We ran HSE06 on r2SCAN geometries on the 30° Shockley partial dislocation in ZnS (zinc sulfide) [F-43m, #216] (Burgers vector 1/6⟨112⟩, line along ⟨110⟩, glide plane (111), core structure: glide set, unreconstructed, dipole array with cores 18 Å apart) (remark: not checked against measurements) and found that its total energy per unit length of dislocation line, E_core + E_el + E_SF, S/Zn core average is 0.332 eV/Å.
When the perfect screw dislocation in AlSb [F-43m] (Burgers vector 1/2⟨110⟩, line along ⟨110⟩, lowest core structure found, dipole array with cores 21 Å apart) is calculated with HSE06 on r2SCAN geometries (remark: not checked against measurements; a split core, whose energy depends on the cell; the lowest core is split in two, so its energy depends on the cell), the dislocation energy per unit length, including core and elastic contributions is 0.619 eV/Å.